Compound; Symmetry; System; Functional; Remark; Isotropic hyperfine coupling constant of ⁵⁹Co [MHz]; Anisotropic ⁵⁹Co hyperfine parameter b (A∥ = a + 2b) [MHz]
sinoite (Si2N2O); -; substitutional Co impurity at the Si site (Co_{Si}), charge +1, spin 3, about C1 symmetry, nucleus: Co with 1 O at 1.74 Å and 3 N at 1.80 to 1.91 Å, part of the defect and with the most spin; DFT-HSE06; "transition-metal guests' couplings missed their lab check; the orbital term is left out, and may be large"; -103; 17.0
InGaZnO4; P2/m; Co on Ga's site, Ga and Zn ordered in rows, charge -1, spin 3/2, about Cs symmetry, nucleus: Co with 5 O at 2.00 to 2.26 Å, part of the defect and with the most spin; PBEsol on HSE06 geometries; "transition-metal guests' couplings missed their lab check; the orbital term is left out, and may be large"; -128; -16.0
rutile TiO2; P4_2/mnm, No. 136; substitutional Co impurity at the Ti site (Co_{Ti}), charge 0, spin 1/2, about C1 symmetry, nucleus: Co with 6 O at 1.85 to 1.91 Å, part of the defect and with the most spin; DFT-HSE06; "transition-metal guests' couplings missed their lab check; a lower, rearranged state exists; the orbital term is left out, and may be large"; -113; -126